Computed values

Compound	Space group	Functional	Remark	Result
orthorhombic LaSc2Ge4	Immm, no. 71	r²SCAN	-	DOS(EF) 0.38 per eV per atom
monoclinic Sc2Pd3Cu2	C2/m, no. 12	r²SCAN	metallic, and in good metals electrons carry most of the heat	B/G ratio 2.91; longitudinal sound velocity vL 4.81 km s⁻¹; transverse speed of sound 2.33 km s⁻¹; average speed of sound 2.62 km s⁻¹; Debye temperature (ΘD) 314 K; minimum lattice thermal conductivity κ_min 0.85 W m⁻¹ K⁻¹
monoclinic Mg7Ga3	C2/m, no. 12	r²SCAN	-	nearest-neighbour bond length d(Mg–Ga) 2.79 Å
tetragonal GdTcRhSi2	I-4m2, no. 119	r²SCAN	-	nearest-neighbour bond length d(Rh–Si) 2.39 Å; nearest-neighbour bond length d(Tc–Si) 2.39 Å; nearest-neighbour bond length d(Gd–Tc) 3.20 Å
tetragonal Ca2In5Ga	I4/mmm, no. 139	r²SCAN	-	DOS(EF) 0.38 per eV per atom
rock-salt LaAs	-	r2SCAN+rVV10	-	real permittivity ε′ at 633 nm 8.2; optical dielectric constant (imaginary part, 633 nm) 8.6
orthorhombic BaIrSb2	Cmcm, no. 63	r2SCAN+rVV10	-	DOS(EF) 0.37 per eV per atom
orthorhombic Zr4AgN2	Cmcm, no. 63	r²SCAN	-	CIELAB lightness L* 76; a* -2; b* 6; chroma (C*ab) 6
rhombohedral Mn3Cr(PO4)6	R3, no. 146	r2SCAN+U	-	B/G ratio 1.38; longitudinal sound velocity vL 6.76 km s⁻¹; transverse speed of sound 4.11 km s⁻¹; average speed of sound 4.54 km s⁻¹; Debye temperature (ΘD) 592 K; minimum lattice thermal conductivity κ_min 1.6 W m⁻¹ K⁻¹
CaMgGa	P-62m	r²SCAN	-	mean Bader atomic volume of calcium 15.6 Å^3; mean Bader atomic volume of magnesium 10.6 Å^3; mean Bader atomic volume of gallium 46.6 Å^3
orthorhombic Sc4GaSbN	Cmcm, no. 63	r²SCAN	-	ΔHf -1.17 eV per atom
triclinic Tl2CdZnBr6	P1, no. 1	r2SCAN+rVV10	-	Vzz at the Cd nucleus 10.0 ×10²¹ V/m²; EFG asymmetry (Cd) 0.86; Vzz at the Zn nucleus 2.64 ×10²¹ V/m²; EFG asymmetry (Zn) 0.83; Zn quadrupolar coupling constant CQ (absolute value) 7.78 MHz; max. NQR freq. (Zn) 2.12 MHz
C6H10Cl6O2	P21/c	r2SCAN+rVV10	-	mean Bader atomic volume of carbon 7.5 Å^3; mean Bader atomic volume of hydrogen 5.9 Å^3; mean Bader atomic volume of oxygen 13.2 Å^3; mean Bader atomic volume of chlorine 29.1 Å^3
triclinic AuTeCl7	P-1, no. 2	r2SCAN+rVV10	-	ΔHf -0.66 eV per atom
tetragonal Sc8Sn	I4/mmm, no. 139	r²SCAN	-	density ρ 3.64 g/cm^3
tetragonal Ti4GaAl5	P4/m, no. 83	r²SCAN	-	number of electrons in occupied 3d states per Ti atom 3.0; mean energy of the filled titanium 3d states measured from the Fermi level -1.49 eV; number of electrons in occupied 4s states per Ga atom 1.1; mean energy of the filled gallium 4s states measured from the Fermi level -6.98 eV; number of electrons in occupied 4p states per Ga atom 2.5; mean energy of the filled gallium 4p states measured from the Fermi level -3.13 eV
tetragonal BaSc2Bi2	I4/mmm, no. 139	r2SCAN+rVV10	-	Ba magnetic moment 0.06 μB; Sc magnetic moment 0.55 μB; Bi magnetic moment -0.05 μB
BiAlO3	R3m	r²SCAN	-	number of electrons in occupied 2p states per O atom 5.1; occupied O 2p band center relative to the valence band maximum -2.58 eV
monoclinic PdAgAu	C2/m, no. 12	r²SCAN	-	cell volume per atom 16.5 A^3/atom
Tl2InUI6	R3	r2SCAN+U	-	Vzz at the In nucleus 0.81 ×10²¹ V/m²; EFG asymmetry (In) 0.00; In quadrupolar coupling constant CQ (absolute value) 15.1 MHz; max. NQR freq. (In) 2.52 MHz
rhombohedral Li4Y3ThS8	R-3m, no. 166	r²SCAN	-	Fermi-level density of states g(EF) in the presence of SOC 0.23 per eV per atom
RbHg2F	Cmcm	r2SCAN+rVV10	-	conduction-band effective mass along a 0.24 m0; effective electron mass in the c direction 0.31 m0; electron effective mass along the b axis 5.8 m0
Zn4Ga5Al	P-1	r²SCAN	metallic, and in good metals electrons carry most of the heat	B/G ratio 3.27; longitudinal sound velocity vL 3.87 km s⁻¹; transverse speed of sound 1.80 km s⁻¹; average speed of sound 2.03 km s⁻¹; Debye temperature (ΘD) 234 K; minimum lattice thermal conductivity κ_min 0.62 W m⁻¹ K⁻¹
hexagonal Y3Mg3IrPt2	P-62m, no. 189	r²SCAN	-	avg. Bader charge (Y) 1.67 e; avg. Bader charge (Mg) 1.45 e; avg. Bader charge (Ir) -3.77 e; avg. Bader charge (Pt) -2.79 e